DFT results

| Formula | Case | Method | Remark | Result |
|---|---|---|---|---|
| amorphous InGaZnO$_{4}$ with 6.9 OH groups/nm² | O atom (in C2H7O3Sn; bonded to C and Sn, and to Zn of the surface; accepting an H bond from O) of the adsorbed product of the step O-Sn(OMe)3* + H2O → O-Sn(OH)(OMe)2* + MeOH (earlier: Sn(OMe)4 monomer binds at O-H and loses OMe as MeOH), θ = 0.86 nm⁻² | PBEsol ΔSCF on r2SCAN+rVV10 geometries | not checked against measurements; one small patch, and a learned potential made the glass; the surface is metastable, as it has a lower form; the product may have lower forms | core-level O 1s binding-energy shift (relative to O bonded to C and Sn in gaseous Sn(OMe)4) -0.83 eV |
| BCl$_{3}$ on unpassivated amorphous Al$_{2}$O$_{3}$ | coverage 0.90 per nm², reacted: split into BCl2 (on Al and O) and Cl (on Al), 1 B-Cl bond opened | RPBE-D3//r2SCAN+rVV10 | not checked against measurements; one small patch, and a learned potential made the glass; other products may be lower | reactive adsorption energy from the gas (negative if exothermic) -2.77 eV |